Computed values

[PBEsol on HSE06 geometries] monoclinic zirconia (P21/c), copper at the zirconium position, charge -2, spin 1/2, about C1 symmetry, nucleus: Zr with 7 O at 2.01 to 2.31 Å, 3.6 Å from the atom with the most spin (remark: not checked against measurements): ⁹¹Zr quadrupole coupling constant CQ = -30.0 MHz
[HSE06] HfZrO4 (Pc), interstitial N, polar orthorhombic phase, Hf and Zr in alternate (001) planes, charge 0, spin 1/2, about C1 symmetry, nucleus: Zr with 7 O at 2.03 to 2.27 Å, 4.58 Å from the atom with the most spin: ⁹¹Zr quadrupole coupling constant CQ = 16.2 MHz, asymmetry parameter η = 0.35, spin density integrated over the atom's Voronoi cell = 0.003 electrons, l = 0 projected spin population in the atom's PAW sphere = 0.001 electrons, Nd↑ − Nd↓ in the atom's PAW sphere = 0.002 electrons